{"formula": "monoclinic ZrTeSe₄", "sg": "C2/m", "xc": "GLLB-SC", "theoretical band gap [eV]": 1.22}
{"formula": "rhombohedral Sn₃Si₅C₆Ge₂", "sg": "R3m", "xc": "rVV10", "heat of formation [eV atom⁻¹]": 0.39}
{"formula": "monoclinic Zr₄N₅(001) slab", "sg": "C2/m", "case": "film 13.6 angstroms in thickness", "xc": "r2SCAN+rVV10", "theoretical band gap [eV]": 0.00}
{"formula": "L12 TaRh3", "sg": "Pm-3m", "case": "Cu substituting for Ta, 1 in 8", "xc": "HSE12", "density of states within about 0.4 eV of the Fermi energy [states/eV per atom]": 0.360}
{"formula": "In4Ga4Se7Te", "sg": "Pm", "xc": "HSE06+D3(BJ)", "theoretical largest gap near E_F [eV]": 1.249, "theoretical E_gap (HOMO-LUMO) [eV]": 1.249}
{"formula": "monoclinic Rh₄Co(001) slab", "sg": "C2/m", "case": "film 11.2 angstroms in thickness", "xc": "r2SCAN", "density of states within about 0.2 eV of the Fermi energy [states/eV per atom]": 1.393, "spin polarisation of the electronic states near the Fermi level [%]": 3.06, "largest local spin magnetic moment μ_spin [Bohr magnetons]": 2.127}
{"formula": "orthorhombic IrB₂(100) slab", "sg": "Pmmn", "case": "film 6.3 angstroms in thickness", "xc": "PET-OMat-S (machine-learned potential)", "surface energy per unit area [J m⁻²]": 1.62}
{"formula": "tetragonal SnGe₂(100) slab", "sg": "I4̄m2", "case": "H-terminated 4.2 Å slab", "xc": "HSE06", "remark": "doubtful: it includes the strain energy of another functional's geometry", "surface energy referenced to the bulk and molecular H₂ [J m⁻²]": 0.327}
{"formula": "tetragonal Ta₃W₂Fe", "sg": "P4/mmm", "case": "osmium-for-iron substitution, 1 out of 4", "xc": "r2SCAN+rVV10", "remark": "doubtful: it includes the strain energy of another functional's geometry", "substitution energy [eV]": -1.20}
{"formula": "orthorhombic Pd₅In₂Ge(100) slab", "sg": "Pbam", "case": "film 5.6 angstroms in thickness", "xc": "r2SCAN+SOC", "work function [eV]": 4.54}
{"formula": "monoclinic Eu₂Ca₄Sn₃Pb₅", "sg": "C2", "xc": "PBEsol", "density of states within about 0.4 eV of the Fermi energy [states/eV per atom]": 1.212, "spin polarisation of the electronic states near the Fermi level [%]": 60.92, "largest local spin magnetic moment μ_spin [Bohr magnetons]": 6.874, "excess enthalpy over a mechanical mixture of Immm EuCa₂Sn₄ and Immm EuCa₂Pb₄ [meV/atom]": 3.644}
{"formula": "hexagonal CuIn", "sg": "P6₃/mmc", "case": "neutral copper-on-indium antisite, 24-atom supercell", "xc": "EV93", "density of states within about 0.4 eV of the Fermi energy [states/eV per atom]": 0.350}
{"formula": "CuAlSe2", "sg": "P42/m", "case": "Cd substituting for Cu, 1 in 8", "xc": "HLE16", "total spin magnetic moment of the cell [Bohr magnetons]": 0.996, "largest local spin magnetic moment μ_spin [Bohr magnetons]": 0.315}
{"formula": "trigonal Y₃PdAg₂(112̄0) slab", "sg": "P3̄m1", "case": "film 7.5 angstroms in thickness", "xc": "MACE-MPA-0 (machine-learned potential)", "surface energy per unit area [J m⁻²]": 0.86}
{"formula": "orthorhombic Hf₅ZrC₂P₂", "sg": "Amm2", "xc": "r2SCAN", "density of states within about 0.4 eV of the Fermi energy [states/eV per atom]": 0.348, "excess enthalpy over a mechanical mixture of Cmcm Zr₃CP and Cmcm Hf₃CP [meV/atom]": 6.789}
{"formula": "Ta2Nb2MoP5", "sg": "P-6m2", "case": "neutral Ta interstitial, 30-atom cell", "xc": "PBEsol", "density of states within about 0.4 eV of the Fermi energy [states/eV per atom]": 0.383}
{"formula": "SrAg2SbAs", "sg": "P4/nmm", "case": "(100) surface, 6.9 Å film", "xc": "HSE06", "remark": "doubtful", "density of states within about 0.2 eV of the Fermi energy [states/eV per atom]": 0.344}
{"formula": "Ca3La5", "sg": "P4/mmm", "case": "neutral La vacancy (site 1 of 3), 32-atom cell, La-rich", "xc": "r2SCAN", "E_f [eV]": 1.18}
{"formula": "trigonal Ta₅CdS₁₂", "sg": "P3", "case": "two widely spaced dopants", "xc": "r2SCAN+D3(BJ)", "density of states within about 0.4 eV of the Fermi energy [states/eV per atom]": 0.331}
{"formula": "orthorhombic TiMnGe", "sg": "Ima2", "xc": "PBEsol", "length of lattice vector a [Å]": 7.140, "lattice parameter b [Å]": 10.92, "c [Å]": 6.326}
{"formula": "GdSi", "case": "thin film exposing the (010) face, thickness of about 8 Å, with substitution of the outermost Gd by La", "xc": "HISS", "total magnetic moment per atom [μB per atom]": 2.01}
{"formula": "tetragonal ScPt₅P", "sg": "P4/mmm", "case": "neutral scandium monovacancy, 28-atom supercell", "xc": "r2SCAN", "density of states within about 0.4 eV of the Fermi energy [states/eV per atom]": 0.354}
{"formula": "Pd4P", "sg": "I41/a", "case": "(110) surface, 5.4 Å film", "xc": "v2-sregTM", "work function [eV]": 4.67}
{"formula": "tetragonal Fr₃LuF₆", "sg": "I4/m", "case": "neutral fluorine monovacancy (4-fold site), 30-atom supercell", "xc": "r2SCAN+D3(BJ)", "total spin magnetic moment of the cell [Bohr magnetons]": 1, "largest local spin magnetic moment μ_spin [Bohr magnetons]": 0.039}